Computed values

Q: What does RPBE//rev-vdW-DF2 give for Si₂Cl₆ adsorbed on Co/Si-terminated CoSi(100) precovered with 0.6 iPr-dad per nm² (1.56 nm² cell, iPr-dad: 1,4-diisopropyl-1,4-diazabutadiene) (remark: the same calculation in rev-vdW-DF2 missed its lab check on clean surfaces; an adsorbed state may be short-lived)?
A: The adsorption energy (negative if bound) is 0.41 eV.

Task: estimate the harmonic transition-state theory on optB88-vdW//rev-vdW-DF2 result for the splitting of adsorbed MoBr₄ into adsorbed MoBr₃ and one bromine adatom on the silicon-terminated (10-11) plane of hexagonal MoSi₂ (remark: the same calculation in rev-vdW-DF2 missed its lab check on barriers; the surface itself rearranges; it probably has a faster way to split).
Answer: log10 of the forward rate constant in s⁻¹ (200 °C) 11.5, log10 of the forward rate constant in s⁻¹ (300 °C) 11.7, log10 of the forward rate constant in s⁻¹ (400 °C) 11.8, log10 of the backward rate constant in s⁻¹ (300 °C, per site at unit coverages) 6.2 and log10 of the reaction probability per collision from the gas (300 °C) 0.0